Computed values

Task: estimate the HSE03 result for rhombohedral cobalt chromium gallium oxide Co2CrGaO6 (No. 146) (-0.8% equibiaxial strain in (0001)).
Answer: largest spin moment on one atom 2.813 μB and median energy of the optical transitions 4.260 eV

Q: What does DFT-PBEsol give for tetragonal AsCdGdO (No. 129) (at the lattice parameters of GdZnAsO)?
A: The largest spin moment on one atom is 6.759 μB.

Task: estimate the revPBE0 result for monoclinic sodium ruthenium fluoride Na3RuF7 (No. 8).
Answer: largest spin moment on one atom 1.393 μB

Task: estimate the LDA+U result for monoclinic iron chromium oxide Fe2Cr3O12 (No. 14) (remark: not the ground state; doubtful: the cell isn't fully relaxed).
Answer: largest spin moment on one atom 4.108 μB

Task: estimate the WC result for tetragonal Pd9NiAg2 intermetallic (No. 123) (remark: doubtful: the k-mesh, or the interpolation on it, may be too coarse).
Answer: largest spin moment on one atom 0.821 μB

Q: What does MS1 give for rhombohedral chromium zinc oxide Cr3Zn3O8 (No. 166) (uud spin arrangement)?
A: The largest spin moment on one atom is 2.626 μB and the energy relative to the parallel start is 23.15 meV per Cr atom.

Task: estimate the DFT (LDA) result for FeIr2 (C2/m) (spins up-up-down).
Answer: largest spin moment on one atom 1.419 μB

Q: What does DFT (LDA) give for triclinic C14H16Cu2N8S4 (No. 2) (under an applied pressure of 1.5 GPa)?
A: The largest spin moment on one atom is 0.412 μB.